Relaxed structures from a DFT study of the gas-phase abstraction Cu(dmap)2 + CH3 → Cu(CH3N(CH3)CHCH(CH3)O)(dmap) + CH4; dmap: 1-dimethylamino-2-propoxide

They can include metastable forms and fragments. Learned potentials proposed many of the starting structures.

The reactants' complex (11 C, 1 Cu, 27 H, 2 N and 2 O atoms, singlet), relaxed in ωB97X-D3(BJ):
43
pbc="F F F"
Cu -0.473 0.88 -0.016
C -0.256 0.47 -3.932
H 0.405 0.005 -4.682
H -0.028 1.548 -3.885
H -1.298 0.36 -4.268
C -0.09 -0.173 -2.555
H -0.279 -1.264 -2.674
O -1.038 0.337 -1.655
C 1.361 -0.013 -2.073
H 1.605 1.058 -2.057
H 2.051 -0.49 -2.802
N 1.571 -0.546 -0.725
C 1.735 -1.993 -0.752
H 1.822 -2.382 0.275
H 0.869 -2.471 -1.229
H 2.647 -2.294 -1.311
C 2.714 0.075 -0.066
H 2.551 1.157 0.025
H 2.815 -0.33 0.952
H 3.665 -0.105 -0.61
C 0.331 0.867 3.93
H -0.374 1.654 4.243
H 1.344 1.296 3.941
H 0.291 0.041 4.659
C -0.01 0.391 2.523
H 0.706 -0.416 2.245
O 0.077 1.466 1.626
C -1.422 -0.185 2.429
H -2.126 0.6 2.742
H -1.582 -1.072 3.07
N -1.68 -0.505 1.009
C -1.333 -1.887 0.683
H -0.319 -2.106 1.037
H -2.039 -2.596 1.156
H -1.365 -2.011 -0.408
C -3.057 -0.218 0.593
H -3.781 -0.866 1.122
H -3.293 0.833 0.808
H -3.133 -0.378 -0.492
C 0.058 2.598 -0.668
H -0.031 2.641 -1.757
H -0.679 3.238 -0.165
H 1.066 2.789 -0.286
